Calculated properties

Ba4FeCoO6 in C2/m by DFT (LDA) (remark: doubtful: it includes the strain energy of another functional's geometry) → energy relative to the composition-weighted average of Ba2FeO3 and Ba2CoO3 in their Immm forms -15.77 meV atom⁻¹